First-principles data

| Crystal | Space group | Method | Result |
|---|---|---|---|
| Ba₆IrS₂I₃ | C2/m | DFT-HSE06 | sizes of the largest moments within atomic spheres (Ir) 0.14 μB |
| NiMoF₆ | R3̄ | DFT-HSE06 | sizes of the largest moments within atomic spheres (Ni) 1.76 μB; sizes of the largest moments within atomic spheres (Mo) 1.11 μB |
| CrVF5 | C2/c | DFT-HSE06 | sizes of the largest moments within atomic spheres (Cr) 3.12 μB; sizes of the largest moments within atomic spheres (V) 1.54 μB |
| MnO(PO₄) | C2/c | DFT-HSE06 | sizes of the largest moments within atomic spheres (Mn) 2.58 μB; sizes of the largest moments within atomic spheres (O) 0.83 μB |
| CaTiW(PO₄)₃ | Cc | DFT-HSE06 | sizes of the largest moments within atomic spheres (W) 0.91 μB; sizes of the largest moments within atomic spheres (Ti) 0.70 μB |
| MnMoO4 | Cmcm | DFT-HSE06 | sizes of the largest moments within atomic spheres (Mn) 4.20 μB |
| TaMo₂O₆ | P4₂nm | DFT-HSE06 | sizes of the largest moments within atomic spheres (Mo) 1.64 μB |
| Fe₃(PO₄)₂(OH)₃ | Pbcn | DFT-HSE06 | sizes of the largest moments within atomic spheres (Fe) 4.05 μB |